Calculated properties

amorphous indium gallium zinc oxide with an atomic ratio of In:Ga:Zn = 3:1:2, O atom (neighbours Zn at 1.88 Å (which has 4 O), Zn at 2.14 Å (4 O), In at 2.16 Å (6 O), In at 2.23 Å (5 O); 2.4 Å from the defect) at interstitial H (charge -1; as H on metal; nearest metals Zn at 1.8 Å, In at 1.9 Å, In at 2.8 Å, Zn at 3.1 Å and Ga at 3.3 Å) | LAK ΔSCF on r²SCAN geometries (remark: not checked against measurements; a learned potential made the glass; usually not the lowest form at this charge; without the cell's charged background, about 0.2 eV higher per unit of positive charge) | EB(O 1s) − ⟨EB(O 1s, defect-free film)⟩ -0.27 eV
a-SiO2/a-InGaZnO4 stack (model 2), O atom (bonded to 1 Si at 1.65 Å and 2 Zn at 1.87 to 2.08 Å; 0.1 Å into the amorphous InGaZnO4 from the interface) in a stack | PBEsol ΔSCF on HSE06 geometries (remark: atoms' shifts narrowly missed their lab check; one small model of the interface) | O 1s core-level shift with respect to the mean binding energy in the a-InGaZnO4 interior 1.38 eV | O 1s binding-energy shift in the initial-state approximation, referenced to the mean line inside the amorphous InGaZnO4 layer 0.60 eV | final-state screening component of the O 1s XPS shift from the mean line in the bulk-like region of the amorphous InGaZnO4 0.78 eV
monoclinic hafnia, F_i center, charge -1, atom: O with 3 Hf at 2.06 to 2.11 Å, 1 F at 2.25 Å and 2 O at 2.47 to 2.64 Å, 2.2 Å from the defect | PBEsol ΔSCF on r²SCAN geometries (remark: such values missed their lab check) | O 1s binding energy shift with respect to the corresponding site in the pristine bulk -0.56 eV | O 1s BE shift referenced to the mean over O sites in the pristine host -0.80 eV
amorphous indium gallium zinc oxide with an atomic ratio of In:Ga:Zn = 2:1:1, O atom (neighbours Zn at 1.91 Å (which has 3 O), Zn at 1.97 Å (4 O), In at 2.15 Å (5 O), Zn at 2.19 Å (5 O)), sample 7, generated by quenching, no defect introduced | LAK ΔSCF on r²SCAN geometries (remark: not checked against measurements; a learned potential made the glass) | EB(O 1s) − ⟨EB(O 1s, defect-free film)⟩ 0.18 eV
α-quartz SiO2 [P3221], C on O's site, charge -2, atom: O with 1 Si at 1.54 Å, 1.9 Å from the defect | PBEsol ΔSCF on r²SCAN geometries (remark: such values missed their lab check) | change in oxygen 1s binding energy from its perfect-crystal value -5.53 eV
monoclinic zirconium dioxide, V_O center, charge 0, on the O site with 4 Zr at 2.15 to 2.27 Å, atom: O with 4 Zr at 2.12 to 2.34 Å, 2.5 Å from the defect | PBEsol ΔSCF on r²SCAN geometries (remark: such values missed their lab check) | O 1s binding energy shift with respect to the corresponding site in the pristine bulk 0.10 eV | O 1s BE shift referenced to the mean over O sites in the pristine host 0.32 eV
amorphous indium gallium zinc oxide with an atomic ratio of In:Ga:Zn = 10:1:1, O atom (of a hydroxyl; neighbours Zn at 1.98 Å (which has 5 O), Zn at 2.11 Å (4 O), In at 2.28 Å (5 O); H at 0.994 Å; 0.99 Å from the defect) at an O vacancy holding two H (charge +2; as one H on metal and a hydroxyl; the missing O was bonded to 2 In, 1 Ga and 1 Zn; nearest metals In at 2.1 Å, Zn at 2.2 Å, In at 2.2 Å, Ga at 2.4 Å and Ga at 3.7 Å) | HSE06 ΔSCF on r²SCAN geometries (remark: a learned potential made the glass; without the cell's charged background, about 0.2 eV higher per unit of positive charge) | EB(O 1s) − ⟨EB(O 1s, defect-free film)⟩ 1.16 eV
amorphous InGaZnO4, O atom (of a hydroxyl; neighbours Ga at 1.90 Å (which has 4 O), In at 2.29 Å (5 O); H at 0.985 Å; 0.98 Å from the defect) at interstitial H (charge +1; as a hydroxyl; nearest metals Ga at 2.4 Å, Zn at 2.5 Å, In at 2.7 Å, Ga at 2.8 Å and In at 3.1 Å) | LAK ΔSCF on r²SCAN geometries (remark: a learned potential made the glass; without the cell's charged background, about 0.2 eV higher per unit of positive charge) | EB(O 1s) − ⟨EB(O 1s, defect-free film)⟩ 1.32 eV
pristine Ir(111), O atom (in ClMoO2; bonded to Mo, and to Ir of the surface; one of 2 alike) of the adsorbed product of the step MoO2Cl2 → MoO2Cl* + Cl*, at a coverage of 0.98/nm² | r²SCAN ΔSCF on r²SCAN+rVV10 geometries (remark: not checked against measurements; the product may have lower forms) | O 1s core-electron binding energy shift (ΔCEBE) relative to O bound to Mo in an isolated MoO2Cl2 molecule once the adsorbate-free substrate's work function is added -2.76 eV | initial-state part of BE(O 1s) + Φ(adsorbate-free surface) − BE(1s of Mo-bonded O in MoO2Cl2 gas) 0.22 eV | core-hole screening part of the O 1s CLS relative to O bonded to Mo in an isolated MoO2Cl2 molecule, with the pre-adsorption surface work function added to the binding energy -2.98 eV
(110)Si/SiO2 structure (model no. 2), O atom (bonded to 2 Si at 1.61 to 1.62 Å with an angle of 120°; 3.3 Å from the defect's centre; 0.5 Å into the amorphous SiO2 from the interface) at a Si dangling bond (backed by three Si, a centre of the Pb family) (charge -1; 1.8 Å into the Si from the interface) in a stack | r²SCAN ΔSCF on HSE06 geometries (remark: atoms' shifts narrowly missed their lab check; one small model of the interface) | O 1s CLS vs. the same atom with the defect absent -0.59 eV
pristine Ru(0001), O atom (in C6H5CoO; bonded to C, and to Ru of the surface) of reacted CoCp(CO)2 (split into C6H5CoO (on Ru) and CO (on Ru)), at a coverage of 0.99/nm² | RPBE ΔSCF on r²SCAN+rVV10 geometries (remark: not checked against measurements; other products may be lower) | core-level O 1s binding-energy shift (relative to O bonded to C in gaseous CoCp(CO)2, after adding the adsorbate-free surface's work function) -3.11 eV
amorphous indium gallium zinc oxide with an atomic ratio of In:Ga:Zn = 1:3:2, O atom (neighbours Ga at 1.85 Å (which has 4 O), Zn at 1.99 Å (4 O), In at 2.10 Å (5 O); 2.66 Å from the defect) at an O vacancy (charge 0; the missing O was bonded to 1 In, 1 Ga and 2 Zn; nearest metals Ga at 1.5 Å, Zn at 1.5 Å, Zn at 2.3 Å, In at 2.7 Å and Ga at 3.4 Å) | r²SCAN ΔSCF (remark: not checked against measurements; a learned potential made the glass) | EB(O 1s) − ⟨EB(O 1s, defect-free film)⟩ -0.11 eV
amorphous indium gallium zinc oxide with an atomic ratio of In:Ga:Zn = 1:1:4, O atom (neighbours Zn at 1.95 Å (which has 4 O), In at 2.11 Å (5 O), In at 2.18 Å (5 O), Zn at 2.21 Å (5 O); 2.82 Å from the defect) at an O vacancy (charge +2; the missing O was bonded to 1 In and 3 Zn; nearest metals Zn at 2.4 Å, Zn at 2.4 Å, Zn at 2.4 Å, In at 2.6 Å and Zn at 3.1 Å) | HSE06 ΔSCF on r²SCAN geometries (remark: not checked against measurements; a learned potential made the glass; includes a lasting rearrangement of the glass; without the cell's charged background, about 0.2 eV higher per unit of positive charge) | EB(O 1s) − ⟨EB(O 1s, defect-free film)⟩ 0.45 eV
hexagonal La2O3 [P-3m1], Si on La's site, charge +1, atom: O with 1 Si at 1.68 Å and 3 La at 2.41 to 2.42 Å, 1.7 Å from the defect | PBEsol ΔSCF on r²SCAN geometries (remark: such values missed their lab check) | O 1s binding energy shift with respect to the corresponding site in the pristine bulk 1.34 eV | O 1s BE shift referenced to the mean over O sites in the pristine host 1.46 eV
amorphous indium gallium zinc oxide with an atomic ratio of In:Ga:Zn = 1:1:2, O atom (neighbours Ga at 1.85 Å (which has 4 O), Zn at 1.96 Å (4 O), Zn at 2.06 Å (4 O), In at 2.27 Å (6 O); 2.86 Å from the defect) at an O vacancy (charge +2; the missing O was bonded to 1 In, 1 Ga and 2 Zn; nearest metals Zn at 2.4 Å, In at 2.4 Å, Zn at 2.6 Å, Ga at 2.8 Å and Ga at 3.6 Å) | LAK ΔSCF on r²SCAN geometries (remark: not checked against measurements; a learned potential made the glass; includes a lasting rearrangement of the glass; without the cell's charged background, about 0.2 eV higher per unit of positive charge) | EB(O 1s) − ⟨EB(O 1s, defect-free film)⟩ 0.57 eV
a-GaZnO (Ga:Zn = 1:1), O atom (of a hydroxyl; neighbours Ga at 1.91 Å (which has 5 O), Zn at 1.97 Å (3 O); H at 0.970 Å; 0.97 Å from the defect) at interstitial H (charge -1; as a hydroxyl; nearest metals Ga at 2.4 Å, Zn at 2.4 Å, Zn at 2.7 Å, Zn at 3.1 Å and Zn at 3.2 Å) | LAK ΔSCF on r²SCAN geometries (remark: a learned potential made the glass; metals trap two of the electrons, and in HSE06 such forms are almost never as stable as charge +1; includes a lasting rearrangement of the glass; without the cell's charged background, about 0.2 eV higher per unit of positive charge) | EB(O 1s) − ⟨EB(O 1s, defect-free film)⟩ 1.32 eV
Al-doped HfO2/SiO2 bilayer on the Si(001) substrate, O atom (bonded to 1 Si at 1.64 Å and 2 Hf at 2.07 to 2.31 Å; 1.4 Å into the amorphous HfO2 from the SiO2/HfO2 interface nearest the channel's upper face) in a stack | PBEsol ΔSCF on HSE06 geometries (remark: atoms' shifts narrowly missed their lab check; one small model of the interface; a final state kept from drawing electrons into an empty level; includes this model's interface dipole) | O 1s XPS chemical shift referenced to the mean line in the interior of the amorphous SiO2 above the channel -0.22 eV | oxygen 1s chemical shift excluding final-state screening, referred to the average photoemission line inside the amorphous SiO2 on the upper surface of the channel 0.54 eV | final-state contribution to the O 1s core-level shift relative to the mean line inside the amorphous SiO2 on the upper face of the channel -0.76 eV
amorphous In-Ga-Zn oxide (In:Ga:Zn = 3:1:1), O atom (neighbours In at 2.09 Å (which has 5 O), In at 2.12 Å (5 O), In at 2.12 Å (5 O); 2.35 Å from the defect) at an O vacancy (charge 0; the missing O was bonded to 3 In and 1 Ga; nearest metals In at 1.7 Å, Ga at 1.7 Å, In at 2.6 Å, In at 2.8 Å and In at 3.5 Å) | HSE06 ΔSCF on r²SCAN geometries (remark: not checked against measurements; a learned potential made the glass) | EB(O 1s) − ⟨EB(O 1s, defect-free film)⟩ -0.20 eV
SiO2 on Si0.5Ge0.5(001) pseudomorphic to Si, O atom (bonded to 2 Si at 1.59 to 1.65 Å with an angle of 163°; 1.6 Å from the defect's centre; 0.4 Å into the amorphous SiO2 from the interface) at a Si dangling bond (backed by one Ge, one O and one Si) (charge +1; 1.0 Å into the Si0.5Ge0.5 from the interface) in a stack | HSE06 ΔSCF (remark: atoms' shifts narrowly missed their lab check; one small model of the interface; the alloy is an ordered stand-in) | O 1s core-level shift with respect to the mean binding energy in the interior of a-SiO2 without the defect -0.19 eV
amorphous indium gallium zinc oxide with an atomic ratio of In:Ga:Zn = 1:2:1, O atom (of a hydroxyl; neighbours Ga at 2.05 Å (which has 4 O), Zn at 2.07 Å (4 O), In at 2.28 Å (5 O); H at 0.970 Å; 0.97 Å from the defect) at interstitial H (charge -1; as a hydroxyl; nearest metals Ga at 2.3 Å, Zn at 2.3 Å, In at 2.6 Å, Ga at 2.8 Å and Ga at 3.0 Å) | r²SCAN ΔSCF (remark: a learned potential made the glass; it may ionize in a larger cell; metals trap two of the electrons, and in HSE06 such forms are almost never as stable as charge +1; without the cell's charged background, about 0.2 eV higher per unit of positive charge) | EB(O 1s) − ⟨EB(O 1s, defect-free film)⟩ 1.95 eV
cubic yttria [Ia-3, cubic], H_i-H_i complex, charge 0, atom: O with 1 H at 0.99 Å, 4 Y at 2.36 to 2.64 Å and 1 O at 2.79 Å, 1.0 Å from the defect | PBEsol ΔSCF on r²SCAN geometries (remark: such values missed their lab check) | change in oxygen 1s binding energy from its perfect-crystal value 2.24 eV
amorphous Ga2O3, O atom (neighbours Ga at 1.84 Å (which has 4 O), Ga at 1.88 Å (5 O), Ga at 1.95 Å (3 O); 3.14 Å from the defect) at an O vacancy holding one H (charge -1; as H on metal; the missing O was bonded to 3 Ga; nearest metals Ga at 1.6 Å, Ga at 1.6 Å, Ga at 2.1 Å, Ga at 3.3 Å and Ga at 3.4 Å) | LAK ΔSCF on r²SCAN geometries (remark: not checked against measurements; a learned potential made the glass; metals trap two of the electrons, and in HSE06 such forms are almost never as stable as charge +1; without the cell's charged background, about 0.2 eV higher per unit of positive charge) | EB(O 1s) − ⟨EB(O 1s, defect-free film)⟩ 0.43 eV
(2×1)-reconstructed Si(100) surface with one Si–OH and one Si–H per dimer, all Si–OH on the same side of the row, O atom (in C5H8O2; bonded to C, and to Si of the surface; accepting an H bond from O) of reacted acetylacetone (enol) (inserted into a surface Si-Si bond), at a coverage of 0.85/nm² | HSE06 ΔSCF on r²SCAN+rVV10 geometries (remark: not checked against measurements; other products may be lower) | O 1s CLS w.r.t. the C-bound O site of gas-phase H(acac) -0.87 eV
amorphous indium gallium zinc oxide with an atomic ratio of In:Ga:Zn = 2:1:3, O atom (neighbours Zn at 2.01 Å (which has 4 O), Zn at 2.04 Å (5 O), In at 2.12 Å (5 O), In at 2.15 Å (5 O); 2.12 Å from the defect) at an O vacancy (charge +2; the missing O was bonded to 1 In, 1 Ga and 2 Zn; nearest metals Zn at 1.8 Å, In at 2.1 Å, Zn at 2.5 Å, Ga at 2.7 Å and Zn at 3.1 Å) | r²SCAN ΔSCF (remark: not checked against measurements; a learned potential made the glass; includes a lasting rearrangement of the glass; without the cell's charged background, about 0.2 eV higher per unit of positive charge) | EB(O 1s) − ⟨EB(O 1s, defect-free film)⟩ 0.20 eV
hydroxylated MgO(111) substrate with 13.1 × 10¹⁴ bridging OH groups/cm², O atom (in CH3O3S; bonded to S, and to 3 Mg of the surface) of the adsorbed product of the step OH* + MeSO3H → O3SMe* + H2O, at a coverage of 1.09/nm² | HSE06 ΔSCF on r²SCAN+rVV10 geometries (remark: not checked against measurements; the product may have lower forms) | ΔBE(O 1s) relative to gas-phase MeSO3H (O bonded to S) -2.98 eV
a-InZnO (In:Zn = 1:1), O atom (neighbours Zn at 1.96 Å (which has 4 O), Zn at 1.98 Å (4 O), In at 2.17 Å (5 O), In at 2.35 Å (6 O); 2.43 Å from the defect) at interstitial H (charge -1; as H on metal; nearest metals Zn at 1.6 Å, In at 1.9 Å, Zn at 2.4 Å, Zn at 2.7 Å and In at 2.8 Å) | r²SCAN ΔSCF (remark: not checked against measurements; a learned potential made the glass; usually not the lowest form at this charge; without the cell's charged background, about 0.2 eV higher per unit of positive charge) | EB(O 1s) − ⟨EB(O 1s, defect-free film)⟩ -0.13 eV
a-Al2O3/a-In3GaZn2O8 stack, O atom (bonded to 1 H at 1.01 Å, 1 Zn at 2.02 Å and 2 In at 2.12 to 2.41 Å; bonded to the added H; 6.6 Å into the amorphous In3GaZn2O8 from the interface) at Sn on In's site with added H (charge +2; 7.1 Å into the amorphous In3GaZn2O8 from the interface) in a stack | PBEsol ΔSCF on HSE06 geometries (remark: atoms' shifts narrowly missed their lab check; one small model of the interface) | O 1s CLS vs. the same atom with the defect absent 2.11 eV | O 1s initial-state shift referenced to the same atom without the defect 1.57 eV | O 1s chemical shift due to final-state effects, relative to the same atom in the defect-free system 0.54 eV
sapphire (aluminum oxide), Pd_Al center, charge -3, atom: O with 3 Al at 1.76 to 1.82 Å and 1 Pd at 2.10 Å, 2.1 Å from the defect | r²SCAN ΔSCF (remark: such values missed their lab check) | change in oxygen 1s binding energy from its perfect-crystal value -2.15 eV | initial-state component of the oxygen 1s XPS chemical shift, referenced to the defect-free host -2.02 eV | final-state contribution to the O 1s core-level shift relative to the perfect crystal -0.13 eV
a-InZnO (In:Zn = 1:5), O atom (of a hydroxyl; neighbours Zn at 1.99 Å (which has 4 O), Zn at 2.04 Å (4 O), Zn at 2.10 Å (5 O); H at 0.966 Å; 0.97 Å from the defect) at interstitial H (charge +1; as a hydroxyl; nearest metals Zn at 2.3 Å, Zn at 2.4 Å, Zn at 2.4 Å, Zn at 2.5 Å and Zn at 2.9 Å) | r²SCAN ΔSCF (remark: a learned potential made the glass; includes a lasting rearrangement of the glass; without the cell's charged background, about 0.2 eV higher per unit of positive charge) | EB(O 1s) − ⟨EB(O 1s, defect-free film)⟩ 1.70 eV